Calculated properties

compound; space group; case; method; remark; result
NH₂/NH-terminated amorphous Si₃N₄ (4.3 NH₂/nm², 4.3 NH/nm²); -; "reaction N-H* + Ru(tmm)(CO)3 → N-Ru(CO)3(tmm·H)* (Ru(tmm)(CO)3 = tricarbonyl(trimethylenemethane)ruthenium) at a full inhibitor layer of benzotriazole (bound by benzotriazole + NH2* → C6H4N3* + NH3; 3.4 per nm²), A = 1.16 nm² per cell"; rev-vdW-DF2//r2SCAN+rVV10; "not checked against measurements; a higher saddle may lie on the way; from a constrained structure, not a true saddle; its edge-sharing tetrahedra may be unusually reactive; one patch of a glass that a learned potential made; the slab has a lower form; the true top may be higher"; "apparent barrier (transition state vs. separated reactants) 2.49 eV; surface reaction barrier starting from the adsorbed state 3.00 eV; shift of the transition-state energy by the inhibitor, inhibited less uninhibited surface, each at its best site 2.10 eV"
alpha-GaN; -; Sn(Ga), q = +1, defect density 1×10²⁰ cm⁻³, without phonon-carrier scattering; r2SCAN + T-matrix and Boltzmann transport; "this method missed its lab check on dopants that give free carriers; the defect's scattering is probably a little low"; "average phonon-defect scattering rate at 1 THz 0.031 ns⁻¹; average phonon-defect scattering rate at 1.5 THz 0.19 ns⁻¹; average phonon-defect scattering rate at 2 THz 0.75 ns⁻¹; average phonon-defect scattering rate at 3 THz 8.7 ns⁻¹; average phonon-defect scattering rate at 4 THz 68 ns⁻¹; average phonon-defect scattering rate at 6 THz 24 ns⁻¹"
amorphous Ga₂O₃ with one O atom replaced by N; -; on a threefold-coordinated O site with Ga neighbors at 1.82, 1.87 and 2.16 Å in the pristine host; DD-PBE0; "a learned potential made the glass; not checked against measurements, and a related check on crystals missed; one site in one model"; "V_O filling energy per ½N₂ (charge 0 vacant, -1 occupied, εF at the CBM, negative if energy is released) -1.37 eV; V_O filling energy per ½N₂ (charge +2 vacant, -1 occupied, εF at the CBM, negative if energy is released) -3.71 eV"
amorphous indium zinc oxide with an atomic In:Zn ratio of 1:3; -; "O atom (neighbours Zn at 1.88 Å (which has 4 O), Zn at 2.02 Å (5 O), Zn at 2.06 Å (4 O), In at 2.32 Å (4 O); 3.4 Å from the defect) at an O vacancy (charge 0; the missing O was bonded to 1 In and 3 Zn; nearest metals Zn at 1.7 Å, In at 1.9 Å, Zn at 1.9 Å, Zn at 2.2 Å and Zn at 3.0 Å)"; r2SCAN ΔSCF; "not checked against measurements; a learned potential made the glass; it may ionize in a larger cell"; O 1s binding energy relative to the average for oxygen in the defect-free film -0.82 eV
low-density a-InGaZnO₄ model with ρ = 4.75 g·cm⁻³; -; "O atom (bonded to 2 In and 1 Ga; 3.41 Å from the defect) at an O vacancy (charge +2; the missing O was bonded to 2 In and 1 Ga; nearest metals Ga at 2.0 Å, In at 2.4 Å, Zn at 2.8 Å, Ga at 2.8 Å and In at 2.8 Å)"; r2SCAN; "such values missed their lab check; a learned potential made the glass; includes a lasting rearrangement of the glass; the sign means little, as η is near 1"; "nuclear quadrupole coupling constant C_Q of ¹⁷O -4.37 MHz; quadrupolar asymmetry parameter ηQ 0.98"
reaction Ti(CH3)2Cp2* → Ti(CH3)Cp2* + CH3* on Si-terminated C54-TiSi2(111) precovered with 8.8 Si per nm²; -; in-plane cell area 1.82 nm²; harmonic transition-state theory on r2SCAN+rVV10//rev-vdW-DF2; "the same calculation in rev-vdW-DF2 missed its lab check on clean surfaces' barriers; the search may have missed a lower arrangement of the layer; may be too fast, as any rise to the separated fragments isn't counted"; log10 of the reaction probability per incident gas molecule at 300 °C -0.1
reaction dmap* → CH3N(CH3)CHCH(CH3)O* + H* on Si-terminated NiSi2(111); -; dmap: 1-dimethylamino-2-propoxide; optB88-vdW//rev-vdW-DF2; "the same calculation in rev-vdW-DF2 missed its lab check; the barrier may be too low, as DFT didn't follow the whole path"; activation energy from the adsorbed reactant 1.38 eV
amorphous InGaZnO_x (In/Ga/Zn molar ratio 1/3/2); -; O atom (bonded to 1 In, 1 Ga and 1 Zn at 1.80 to 2.07 Å), pristine, quenched model 1; r2SCAN with semicore states; "such values missed their lab check; a learned potential made the glass"; nuclear quadrupole coupling constant C_Q of ¹⁷O 3.48 MHz
model SiOCH: methylated a-SiO₂, 2.8 Si-CH₃ nm⁻², 1.4 OH nm⁻²; -; inhibitor layer of FC6H4NH2 (bound by FC6H4NH2 → C6H5NF* + H*, opening a bond of the surface), A = 1.45 nm² per cell; rev-vdW-DF2//r2SCAN+rVV10; "r2SCAN+rVV10 missed its lab check on layers' densities and losses; one patch of a glass that a learned potential made; the slab may have a lower form; this layer may not form"; saturation uptake per unit area, until sites run out or further molecules gain over 0.7 eV less than the first 3.4 molecules per nm²
TiN(111), with a full layer of O in the places of the next N, and H on one O in three, carrying the product of Mo(CO)6 → Mo(CO)5* + CO; -; reaction Mo(CO)5* + H2 → Mo(CO)5(H2) (which leaves the surface), A = 0.93 nm² per cell; optB88-vdW//r2SCAN+rVV10; "not checked against measurements; a structure isn't fully relaxed; the precursor's own reaction is doubtful"; "reaction energy from the separated reactants to the separated products 0.85 eV; reaction energy for desorption of the gaseous product 0.71 eV"
gas-phase dissociation SiCl2(PMe3)⁺ → SiCl(PMe3) + Cl⁺; -; -; ωB97M-V//ωB97X-D3(BJ); not checked against measurements; dissociation energy (T = 0 K) 10.15 eV
Al/Sc-terminated Al₃Sc(111) with one Al atom 4.9 Å below the surface replaced by Zn; -; -; RPBE on rescaled rev-vdW-DF2 geometries; the same calculation in rev-vdW-DF2 missed its lab check on pure metals; E_f(Zn_Al) with respect to solid Zn and Al 0.15 eV
monoclinic HfO2; P21/c; C on Hf's site, neutral, C relaxed off the site, like an interstitial beside a vacancy, averaged over directions; PBEsol (partly with r2SCAN force constants) + T-matrix and Boltzmann transport; "the same calculation in r2SCAN missed its lab check; the host's anharmonic force constants fit less well than usual"; "κL at 300 K with 1 × 10¹⁷ defects/cm³ 13.1 W m⁻¹ K⁻¹; phonon thermal conductivity at 300 K and a defect density of 1 × 10¹⁸ cm⁻³ 13.1 W m⁻¹ K⁻¹; phonon thermal conductivity at 300 K and a defect density of 1 × 10¹⁹ cm⁻³ 12.5 W m⁻¹ K⁻¹; lattice heat conductivity for 1 × 10²⁰ defects per cubic centimetre at 300 K 9.42 W m⁻¹ K⁻¹; 300 K lattice thermal conductivity at a defect density of 1E21 cm-3 4.38 W m⁻¹ K⁻¹"
fluorinated wurtzite ZnO(10-10), with 11.9 F per nm²; -; reaction Zn(PEt3)2* + 2 F* → Zn vacancy + ZnF2(PEt3)2(g) at a top Zn atom (originally bonded to 4 F and 1 O), 1.34 nm² cell; rev-vdW-DF2//r2SCAN+rVV10; "not checked against measurements; a state may be metastable; crowded by its periodic images; the surface is metastable, as it has a lower form"; ΔE_des of the etch product 3.04 eV
Br on Se's site in free-standing monolayer 1T-PtSe2; -; -; r2SCAN+rVV10; not checked against measurements; formation energy in the 0 charge state from solid Br and solid Se 0.78 eV
a-In₂O₃; -; "In atom (bonded to 6 O; 3.99 Å from the defect) at an O vacancy holding one H (charge +1; as H on metal; the missing O was bonded to 4 In; nearest metals In at 2.0 Å, In at 2.5 Å, In at 2.6 Å, In at 3.0 Å and In at 3.7 Å)"; HSE06 on r2SCAN geometries; "such values missed their lab check, which had only other elements; a learned potential made the glass"; C_Q(¹¹⁵In) -226 MHz
transition structure for forming BCl₂ and SiH₃Cl from BCl₃ and SiH₃ by gas-phase abstraction; -; doublet-state reaction; ωB97X-D3(BJ); -; "imaginary-mode wavenumber (magnitude) 167 cm^-1; bond length d_B–Si of the additional bond between the two reacting species 2.47 Å; Mayer bond order of the additional B–Si bond between the two reactants 0.36; net Hirshfeld charge on the first reactant moiety -0.08 e; net spin population on the first reactant fragment 0.76"
loss of one O atom from adsorbed N₂O to the Mo(110) surface, leaving N₂* and O*; -; -; harmonic transition-state theory on RPBE//rev-vdW-DF2; "it probably has a faster way to split; no saddle, as the path falls straight to the products; a reactant or product has no intact minimum"; log10(k_rev/s⁻¹) at 300 °C, per site at unit coverages -14.4
α-PbO2-type TiO2 with 2 Dy for Ti and 1 O vacancy in 8 formula units; -; lowest arrangement found, stress-free; HSE06 on r2SCAN+rVV10 geometries; "the same calculation in r2SCAN+rVV10 missed its lab check; the α-PbO2-type cell is probably only metastable; the α-PbO2-type cell is partly reconstructed; these methods wrongly put other TiO2 phases below rutile; the α-PbO2-type cell's phonons weren't tested"; energy relative to rutile -65.6 meV per formula unit
vapor-phase conversion of NiCl₂ and Si₂H₆ into NiHCl and SiH₃SiH₂Cl by exchange of ligands; -; -; ωB97M-V//ωB97X-D3(BJ); "not checked against measurements; the saddle lies below the separated products"; 298 K activation enthalpy for the triplet channel measured from the separated-reactant asymptote 36.2 kJ/mol
CH₃F adsorbate on the Al/Rh-terminated RhAl(110) facet; -; -; rev-vdW-DF2; this method missed its lab check on binding energies; "ΔG of adsorption at 200 °C and a pressure of 10 Pa, harmonic adsorbate model 0.77 eV; ΔG of adsorption at 300 °C and a pressure of 10 Pa, harmonic adsorbate model 0.97 eV; ΔG of adsorption at 400 °C and a pressure of 10 Pa, harmonic adsorbate model 1.16 eV"
chlorinated rutile TiO2(110), with 2.6 terminal Cl and 2.6 bridging Cl per nm²; -; "surface Ti atom (bonded to 6 O; 2.3 Å below the surface's top heavy atom)"; r2SCAN+rVV10; -; "minimum Ti–O bond length 1.80 Å; max. Ti-O bond distance 2.08 Å"
cubic Sc2O3; Ia-3; interstitial P; HSE06; "a lower state may be missing; this method missed its lab check"; highest thermodynamically stable charge state 5 e
amorphous InGaZnO_x (In/Ga/Zn molar ratio 4/2/3); -; "O atom (bonded to 3 In; to 3 In and 1 Zn without the defect; 2.57 Å from the defect) at an O vacancy (charge +2; the missing O was bonded to 1 In, 1 Ga and 2 Zn; nearest metals Zn at 2.1 Å, In at 2.5 Å, Ga at 2.6 Å, Zn at 2.7 Å and Zn at 3.5 Å)"; r2SCAN; "such values missed their lab check; a learned potential made the glass; includes a lasting rearrangement of the glass"; "nuclear quadrupole coupling constant C_Q of ¹⁷O 4.62 MHz; quadrupolar asymmetry parameter ηQ 0.46"